MnB (space group Cmcm)
functional: WC
D(E) averaged from about 0.2 eV below to about 0.2 eV above E_F: 0.663 states/eV per atom
mean Fermi speed: 2.554 10⁵ m/s
spin polarisation of the electronic states near the Fermi level: 20.79 %
largest on-site spin moment: 1.635 μ_B

HfZrB (space group C2/m, no. 12)
functional: r2SCAN
D(E) averaged from about 0.4 eV below to about 0.4 eV above E_F: 0.536 states/eV per atom

HfZr2Cu (space group P4/mmm, no. 123)
functional: PBEsol
lowest zone-center optical phonon frequency (negative if imaginary): 94.59 cm^-1

Cu2CdSnSe3Te (space group Ama2, no. 40)
functional: HSE06
remark: doubtful: it includes the strain energy of another functional's geometry
E − E(Cm ordering): 5.460 meV/atom

MgCd2Te3 (space group C2), +1.5% shear strain between [100] and [010]
functional: r2SCAN
electron band mass: 0.11 mₑ

BaYMn4P4 (space group P4/mmm, no. 123), external pressure of 1.5 GPa
functional: r2SCAN
remark: doubtful
mean atomic volume: 16.4 Å3/atom

Co2Ag (space group I4/mmm, no. 139)
functional: r2SCAN
remark: doubtful: it relaxed to a cell whose proportions differ from the given one's by over 8%
magnetization M: 1.25 μB per atom

PtAlO4 (space group Pmmm, no. 47)
functional: OFR2
calculated electronic band gap: 0.00 eV

Ga2SbBi (space group P-4m2, no. 115)
functional: PBEsol
formation energy: -0.03 eV atom⁻¹

TiCo2NiAl2 (space group Amm2, no. 38)
functional: PBEsol
calculated electronic band gap: 0.00 eV

CsAlTe2 (space group Immm), at 4 GPa
functional: MS1
calculated electronic band gap: 1.66 eV

TmNiGe (space group P63/mmc, no. 194), at the lattice parameters of TmAuGe
functional: HISS
calculated electronic band gap: 0.00 eV